According to r²SCAN, of the electrons alone, at long wavelengths, Na$_3$Ag$_2$AuS$_3$ in Cmcm has a real part of the refractive index of 2.006 and a birefringence δ of 0.706. According to Boltzmann transport at a constant relaxation time (r²SCAN's bands fitted to HSE06's, with spin-orbit coupling), LaScPd$_2$Bi$_2$ in R3m (temperature: 300, bands: hse06) has a Seebeck coefficient S at 300 K and zero doping of 83 μV K⁻¹. According to DFT-r2SCAN, Sm$_2$GeO$_5$ in Pnma has a volume per atom of 13.9 A^3/atom. According to DFT-r2SCAN, GdBiFe$_2$O$_6$ in Pmc2$_1$ has a volume per atom of 11.7 A^3/atom. According to DFT-r2SCAN, ScPdZn in Cmcm has a modulus of rigidity (G) of 46 GPa and a Young's modulus E of 122 GPa. At the DFT-r2SCAN level, orthorhombic Lu$_2$W$_3$O$_{12}$ shows a net spin moment of 0.00 μB/atom. According to Boltzmann equation in the hybrid HSE06, ScGa$_2$RhO$_6$ in P$\bar{3}$m1 (temperature: 300) has a HSE06 lattice thermal conductivity κ$_{lat}$ at 300 K, averaged over x, y and z of 27.9 W/m·K, a lowest directional lattice thermal conductivity at 300 K from the Boltzmann transport equation with HSE06 of 18.86 W/m·K, a κ$_L$,max/κ$_L$,min at 300 K (HSE06, BTE) of 1.72, an average phonon linewidth-to-frequency ratio at 300 K from the Boltzmann transport equation with HSE06 of 1.52 % and a HSE06 BTE fraction of phonon thermal conductivity arising from intermode tunneling at 300 K of 1.28 %. According to DFT-r2SCAN, Na$_2$Mg$_2$Al(PO$_4$)$_3$ in C2 has a density of 2.36 g/cm³, an energy above the convex hull of competing phases of 56 meV atom⁻¹ and an E$_{coh}$ per atom of 5.37 eV per atom. At the DFT-r2SCAN level, the (101) facet of CuAl2-type Ta$_2$Ni (no spin) shows a γ$_{surf}$ of 3.00 J/m². According to DFT-r2SCAN, Y$_6$SbS$_6$ in R$\bar{3}$ has a bulk elastic modulus of 73 GPa. At the r²SCAN0 level, Ba$_3$SiO$_5$ in Pa$\bar{3}$ shows a calculated band-gap energy of 5.66 eV. At the DFT-HSE06 level, CdAu$_2$SnS$_4$ in C2/m shows a calculated E$_g$ (direct) of 1.26 eV. At the DFT-r2SCAN level, the (01$\bar{1}$1) facet of Mo$_2$CH in P$\bar{3}$m1 (another cut) shows a γ$_{surf}$ of 0.71 J/m². According to DFT-r2SCAN, C15 PrNi$_2$ has a density of 8.88 g/cm³, an energy above the convex hull of competing phases of 27 meV atom⁻¹ and a N(E$_F$) of 0.42 per eV per atom. At the phonons alone in r²SCAN, at 300 K level, Sc$_3$GeSe$_2$ in Immm shows an electron mean free path λ at 300 K (r2SCAN) of 10.3 nm. At the DFT-r2SCAN level, takedaite (Ca$_3$(BO$_3$)$_2$) shows a minimum principal CTE α$_{min}$ at 300 K (r2SCAN) of 6.6 10⁻⁶/K and a largest principal value of the r²SCAN thermal expansion tensor at 300 K of 34.5 10⁻⁶/K. According to r²SCAN+rVV10, MgZnGe$_2$P$_4$ in I$\bar{4}$ has a density of 3.58 g/cm³, an energy above the convex hull of competing phases of 21 meV atom⁻¹ and an E$_{coh}$ per atom of 3.55 eV per atom. According to Boltzmann equation in PET-MAD, on a structure that the potential relaxed and DFT didn't, SnGeTe$_2$ in R3m (temperature: 300) has a wave-like tunneling fraction of κ$_L$ at 300 K from the Boltzmann transport equation with a machine learning potential of 8.67 %, a four-phonon scattering rate normalized to the total rate for heat-carrying phonons at 300 K (BTE with MLP force constants) of 19.5 %, a phonon mean free path at 50% cumulative lattice thermal conductivity at 300 K (BTE, machine-learning potential) of 7.4 nm, a lattice thermal conductivity κ$_a$ at 300 K (Boltzmann transport, ML potential) of 1.79 W/m·K, a lattice thermal conductivity along the b axis at 300 K from the Boltzmann transport equation with a machine-learning potential of 1.79 W/m·K and a lattice thermal conductivity along the c axis at 300 K (BTE, MLIP) of 1.15 W/m·K. At the DFT-r2SCAN level, In$_3$S$_4$ in Cm shows a heat of formation of -0.71 eV per atom. At the DFT-r2SCAN level, the (112) facet of ZrCoGe in Pnma shows a γ$_{surf}$ of 1.98 J/m². According to AMSET without the carriers' screening of phonons (r²SCAN's bands fitted to HSE06's, with spin-orbit coupling), Sc3InO6 in R3 (temperature: 900, bands: hse06, carriers: electrons, doping: 19) has a Seebeck coefficient calculated with AMSET at 900 K and an electron concentration of 10¹⁹ cm⁻³ of -335 μV K⁻¹, a peak n-type thermoelectric power factor S²σ at 900 K from AMSET of 2.0 μW/(cm K²), a maximum n-type power factor along the best axis at 900 K (AMSET) of 2.2 μW/(cm K²), a best-to-worst-axis S²σ ratio at 900 K from AMSET, at the electron concentration that maximizes the best-axis S²σ of 1.2 and a peak n-type ZT at 900 K with an assumed lattice thermal conductivity of 0.16. At the DFT-r2SCAN level, the (0001) facet of Ba$_2$Sr$_3$P$_3$H in P6$_3$cm (remark: perhaps lowered by a distortion) shows a γ$_{surf}$ of 0.55 J/m². According to HSEsol, Rb$_4$LiSn$_8$TeBr$_{19}$ in P1 has a density of 4.64 g/cm³. At the r²SCAN+rVV10 level, Pt8Te in I4/mmm shows a volume per atom of 15.8 A^3/atom. According to r²SCAN+rVV10, the (0001) facet of Th$_2$SBr$_2$ in R$\bar{3}$m has a WF of 3.42 eV. According to DFT-HSE06, Hf$_4$Zr$_2$Ta$_6$O$_{27}$ in Amm2 has a calculated band-gap energy of 3.82 eV. At the DFT-r2SCAN level, Mo$_4$Al$_3$Ge$_5$ in P3$_2$12 shows a heat of formation of -0.23 eV per atom. At the HSE06 with independent particles, at long wavelengths level, Ga$_4$SiS$_4$ in I$\bar{4}$ (wavelength: 248) shows a zero-frequency refractive index n(0) from HSE06 bands in the IPA of 2.51 and a HSE06 independent-particle birefringence in the long-wavelength limit of 0.019. Measurements on ZnO (P63mc) find a thermal conductivity of 0.6 W/(cm K). At the Boltzmann equation in r²SCAN level, wurtzite ZnO in P6$_3$mc (temperature: 300) shows a direction-averaged lattice contribution to the thermal conductivity at 300 K from Boltzmann transport theory at the r2SCAN level of 48.05 W/m·K, a lowest directional κ$_L$ at 300 K (r2SCAN) of 45.5 W/m·K, a ratio of κ$_L$ in the most conductive direction to that in the least conductive at 300 K (Boltzmann transport, r²SCAN) of 1.17, an average phonon linewidth-to-frequency ratio at 300 K from the Boltzmann transport equation with r2SCAN of 0.78 % and a proportion of κ$_L$ due to wave-like phonon tunnelling at 300 K (Boltzmann equation, r2SCAN) of 0.20 %. According to r²SCAN+rVV10, NaAg3Si2O6 in Pca21 has a density of 5.29 g/cm³, an energy above the convex hull of competing phases of 36 meV atom⁻¹ and an E$_{coh}$ per atom of 4.94 eV per atom. At the a learned potential, harmonic, on a structure that the potential relaxed and DFT didn't level, Ta$_2$P in P6$_3$/mmc shows a lowest Γ-point optical phonon frequency from a machine-learned potential (negative if imaginary) of -39 1/cm, a highest zone-centre mode wavenumber from an ML force field neglecting LO/TO splitting of 395 1/cm, a MLIP-predicted frequency of the softest cell-doubling mode (negative for an unstable mode) of -28 1/cm, a largest imaginary phonon frequency from a machine-learning potential (given as negative, 0 if none) of -39 1/cm and a maximum phonon frequency (machine-learning potential) of 399 1/cm. At the HSE06 with spin-orbit coupling where it matters, at 300 K level, antimonselite (Sb$_2$Se$_3$) shows a HSE06 density-of-states hole mass m$_{dh}$ of 2.56 m_e and a HSE06 electron DOS mass of 0.97 m_e.